First-principles data

| Formula | Symmetry | Case | Theory | Remark | Result | experiment |
|---|---|---|---|---|---|---|
| Eu3SnZnTe5 | R3m | - | vdW-DF2 | - | average DOS within approximately ±0.2 eV of the Fermi level 1.347 states/eV per atom; spin polarization near the Fermi level 88.60 %; maximum local spin moment 6.597 μ_B | - |
| Hf₂Zr₄FeSn₂ | Amm2 | - | r2SCAN | - | average DOS within approximately ±0.2 eV of the Fermi level 0.962 states/eV per atom; Hill shear modulus 59.64 GPa; Young's modulus (Voigt–Reuss–Hill average) 153.1 GPa; Hill-averaged Poisson ratio 0.283; polycrystalline longitudinal sound velocity 4.716 km s⁻¹; isotropic aggregate VS 2.593 km s⁻¹ | - |
| Ba₂Rh₂Zn | R3̄m | +0.8% biaxial strain in the (10-10) plane | PBEsol | - | average DOS within approximately ±0.2 eV of the Fermi level 1.071 states/eV per atom; E_strain 0.412 meV/atom; avg. in-plane stress (+ = tension) 0.396 GPa | - |
| La₄ZnAg₂Ga | R3̄m | - | WC | - | average DOS within approximately ±0.2 eV of the Fermi level 1.148 states/eV per atom | - |
| Mn₃Si | Fm3̄m | +1% biaxial strain in the (001) plane, other dimensions held | PBEsol | doubtful | average DOS within approximately ±0.2 eV of the Fermi level 0.933 states/eV per atom; mean carrier speed at the Fermi energy 1.794 10⁵ m/s; spin polarization near the Fermi level 78.91 %; maximum local spin moment 2.352 μ_B; MAE (positive for easy axis) -0.003 meV/atom; uniaxial magnetocrystalline anisotropy constant Ku (positive for easy axis) -0.038 MJ/m³ | unstrained Mn3Si (Heusler type, Fm-3m): ordered moment 0.2 μB (for Mn, Mn II site, approximate) |
| Heusler FeCo₂Ga | - | at 1.5 GPa | LDA | - | average DOS within approximately ±0.2 eV of the Fermi level 0.494 states/eV per atom; mean carrier speed at the Fermi energy 3.866 10⁵ m/s; spin polarization near the Fermi level -9.88 %; maximum local spin moment 2.586 μ_B | - |
| Ga₅N₄P | I4̄m2 | +1% biaxial strain in the (001) plane, other dimensions held | SG4 | - | average DOS within approximately ±0.2 eV of the Fermi level 0.051 states/eV per atom; E_strain 2.600 meV/atom; avg. in-plane stress (+ = tension) 3.360 GPa | - |
| Ag2NiAu | P4/mmm | at 3 GPa | HSE06 | doubtful: the average over energy may be far from the value at the Fermi level itself, and can even change the other way | average DOS within approximately ±0.2 eV of the Fermi level 0.380 states/eV per atom | - |
| D022 NbAl3 | I4/mmm | +1% biaxial strain in the (110) plane | PBEsol | - | average DOS within approximately ±0.2 eV of the Fermi level 0.167 states/eV per atom; mean carrier speed at the Fermi energy 2.894 10⁵ m/s; E_strain 3.259 meV/atom; avg. in-plane stress (+ = tension) 3.263 GPa | - |
| Ti₂Br₃ClI₂ | Pm | +1.5% shear strain between [001] and [010] | rev-vdW-DF2 | - | average DOS within approximately ±0.2 eV of the Fermi level 0.758 states/eV per atom; E_strain 0.136 meV/atom; σ_shear 0.100 GPa | - |
| Ca₂IrO₄ | I4/mmm | on the lattice of Sr2IrO4 | OFR2 | - | average DOS within approximately ±0.2 eV of the Fermi level 0.562 states/eV per atom | - |
| Ti₃C₂ | R3̄m | at 5 GPa | SG4 | - | average DOS within approximately ±0.2 eV of the Fermi level 0.447 states/eV per atom | - |
| ScAu2Zn | Fm-3m | - | LDA | - | average DOS within approximately ±0.2 eV of the Fermi level 0.476 states/eV per atom; mean carrier speed at the Fermi energy 7.282 10⁵ m/s | - |
| Y₂IrCu₃ | R3̄m | - | r2SCAN+rVV10 | - | average DOS within approximately ±0.2 eV of the Fermi level 0.571 states/eV per atom | - |
| YPdAl₅ | P4/mmm | - | HISS+SOC | - | average DOS within approximately ±0.2 eV of the Fermi level 0.256 states/eV per atom; Hill shear modulus 71.18 GPa; Young's modulus (Voigt–Reuss–Hill average) 172.2 GPa; single-crystal elastic constant C11 214.2 GPa; single-crystal elastic constant C12 18.68 GPa; single-crystal elastic constant C13 53.34 GPa | - |
| PdCu₂In₂ | R3̄m | - | WC | - | average DOS within approximately ±0.2 eV of the Fermi level 0.265 states/eV per atom | - |
| ZrTaMo₄ | Cmmm | +3.6% shear strain between [010] and [001] | r2SCAN | - | average DOS within approximately ±0.2 eV of the Fermi level 0.521 states/eV per atom; E_strain 5.703 meV/atom; σ_shear 2.970 GPa | - |
| LaCuGe | P6̄m2 | - | vdW-DF3-opt1 | - | average DOS within approximately ±0.2 eV of the Fermi level 0.631 states/eV per atom; mean carrier speed at the Fermi energy 2.724 10⁵ m/s | - |
| Y4CuAg2In | R-3m | - | PBEsol | - | average DOS within approximately ±0.2 eV of the Fermi level 0.782 states/eV per atom | - |
| Sr₂Zn₄GeSi₃ | P4̄m2 | +2% biaxial strain in the (001) plane, other dimensions held | rSCAN | - | average DOS within approximately ±0.2 eV of the Fermi level 0.212 states/eV per atom | - |
| Mn8C | Fm-3m | - | r2SCAN | doubtful | average DOS within approximately ±0.2 eV of the Fermi level 0.714 states/eV per atom; spin polarization near the Fermi level -56.79 %; single-crystal elastic constant C11 27.31 GPa; single-crystal elastic constant C12 117.7 GPa; single-crystal elastic constant C44 89.23 GPa; maximum local spin moment 4.165 μ_B | - |
| FeAlSi₂ | Cmcm | - | r2SCAN | - | average DOS within approximately ±0.2 eV of the Fermi level 0.339 states/eV per atom | - |
| TaWMoS6 | Cm | +2% biaxial strain in the (001) plane, other dimensions held | LDA | - | average DOS within approximately ±0.2 eV of the Fermi level 0.299 states/eV per atom | - |
| Ta₃MoC₄ | I4/mmm | - | PBEsol | - | average DOS within approximately ±0.2 eV of the Fermi level 0.400 states/eV per atom; Hill shear modulus 216.6 GPa; Young's modulus (Voigt–Reuss–Hill average) 537.9 GPa; single-crystal elastic constant C11 767.1 GPa; single-crystal elastic constant C12 141.9 GPa; single-crystal elastic constant C13 134.7 GPa | - |